Computed values

non-crystalline InGaZnO4 formed by cooling at 270 kelvin per picosecond, Zn atom (neighbours O at 1.90, 2.04 and 2.12 Å; H at 1.66 Å; nearest metal Ga at 2.79 Å; 1.66 Å from the defect) at an O vacancy holding one H (charge +1; as H on metal; the missing O was bonded to 1 In and 3 Zn; nearest metals Zn at 1.9 Å, Zn at 1.9 Å, Zn at 2.3 Å, In at 2.4 Å and Ga at 3.6 Å)
functional: LAK ΔSCF on r2SCAN geometries
remark: not checked against measurements; a learned potential made the glass; without the cell's charged background, about 0.2 eV higher per unit of positive charge
Zn 2p core-level shift (CLS) from the mean Zn binding energy in the pristine film: 0.88 eV